First-principles data

Ge1 O8 Ti3 (C222) / an optimally tuned hybrid (PBE-based) / tuned share of exact exchange at short range: 22.8 % / spread of the Wannier function that it's tuned on: 1.06 Å²
Ge2 Li1 N3 (Cmc21) / an optimally tuned hybrid (PBE-based) / tuned share of exact exchange at short range: 24.5 % / spread of the Wannier function that it's tuned on: 1.43 Å²
Hf1 O4 Si1 (I41/amd) / an optimally tuned hybrid (PBE-based) / tuned share of exact exchange at short range: 31.9 % / spread of the Wannier function that it's tuned on: 0.98 Å²
fergusonite LuNbO4 (C2/c) / an optimally tuned hybrid (PBE-based) / tuned share of exact exchange at short range: 24.3 % / spread of the Wannier function that it's tuned on: 1.09 Å²